Crystal	System	Functional	Remark	Result
TeO₂ glass	reaction Te-O + NH3 → Te-NH2 + H-O of one molecule with one Te-O bond, one site picked for a low-lying product, d(Te–O) = 2.12 Å, ∠Te–O–Te = 141°, attacked Te bound to 4 O, leaving O to 2 Te	PBE0-D3(BJ) on r²SCAN+rVV10 geometries	a learned potential made the glass; the highest of 2 saddles	calculated zone-centre energy gap of the cell at the reaction's saddle point 4.39 eV
rearranged amorphous HfO₂ with F	recoil ejection of HfF from the surface, outward normal recoil of the whole HfF group, 2 Hf-O and 3 Hf-F bonds to the surface, Hf 1.90 Å below the highest atom, 1.19 nm² cell at 0 K	RPBE on r²SCAN geometries	not checked against measurements; a learned potential made the glass	unrelaxed removal energy of neutral HfF (all atoms fixed) 17.78 eV